When a (010)-oriented monoclinic BiCuSrS3 surface [#11] (d_slab = 3.9 Å) is calculated with HSE06, the computed E_gap is 2.37 eV. We ran HSE06 on a (110)-oriented tetragonal lithium aluminum oxide surface [#141] (d_slab = 5.5 Å) and found that its computed E_gap is 5.39 eV. We ran r2SCAN on a (010)-oriented monoclinic CoTiSi surface [#11] (d_slab = 3.6 Å) (remark: doubtful) and found that its computed E_gap is 0.00 eV. When a (100)-oriented tetragonal InAu2Ni surface [#139] (d_slab = 6.1 Å) is calculated with HSE06, the computed E_gap is 0.00 eV. We ran r²SCAN+SOC on the (10-11) surface of Y4Ru2Ag [R-3m] (8.2 Å film) and found that its computed E_gap is 0.00 eV. When cubic ZnCa3N [#221] is calculated with r2SCAN, the computed E_gap is 0.00 eV. We ran HSE06 on a (110)-oriented orthorhombic antimony(III) telluride surface [#43] (d_slab = 9.5 Å) and found that its computed E_gap is 0.87 eV. When Sb2Te3 (phase not stated) is measured, the band gap is 0.3 eV (approximate value, p-type). We ran HSE06 on a (101)-oriented tetragonal PdSr2 surface [#140] (d_slab = 10.1 Å) and found that its computed E_gap is 0.00 eV.